Within PET-MAD-S 1.6 (machine-learned potential), MgLi2SiS2Se2 (C2) (remark: without LO-TO splitting) is found to have a highest optical phonon frequency at Γ of 506 1/cm.

Within SevenNet-0 (machine-learned potential), Ru9 Sc1 Y2 (No. 166) (remark: without LO-TO splitting) is found to have a highest optical phonon frequency at Γ of 335 1/cm.

F6 Mg1 Mo1 (No. 163) was studied in PBEsol (remark: without LO-TO splitting), where its highest optical phonon frequency at Γ equals 659 1/cm.

Within MACE-MPA-0 (machine-learned potential), Co1 Mo1 Nb2 (No. 123) (remark: without LO-TO splitting) is found to have a highest optical phonon frequency at Γ of 217 1/cm.

Within HSEsol, Cu3 Pt2 (No. 139) (remark: without LO-TO splitting) is found to have a highest optical phonon frequency at Γ of 246 1/cm.

Within EAM (force field), Au1 Fe1 Pt6 (No. 123) (remark: without LO-TO splitting) is found to have a highest optical phonon frequency at Γ of 195 1/cm.

Within PBEsol, Cu1 Pd1 Ti8 Zn2 (No. 139) (remark: without LO-TO splitting) is found to have a highest optical phonon frequency at Γ of 295 1/cm.

anti-CdCl2-type Cs2O (No. 166) (-1.5% biaxial strain parallel to (0001)) was studied in LDA (remark: without LO-TO splitting), where its highest optical phonon frequency at Γ equals 337 1/cm.

Within LDA, Au1 Ni1 P1 (No. 129) (remark: without LO-TO splitting) is found to have a highest optical phonon frequency at Γ of 371 1/cm.

Within rVV10, C4H11NO2Se (No. 31) (remark: without LO-TO splitting) is found to have a highest optical phonon frequency at Γ of 3218 1/cm.

B3 In1 N4 (No. 38) was studied in GFN1-xTB (tight binding) (remark: doubtful: it relaxed to a cell whose proportions differ from the given one's by over 8%; without LO-TO splitting), where its highest optical phonon frequency at Γ equals 1375 1/cm.

Within LDA, Ir3Ge (Fm-3m) (remark: without LO-TO splitting) is found to have a highest optical phonon frequency at Γ of 151 1/cm.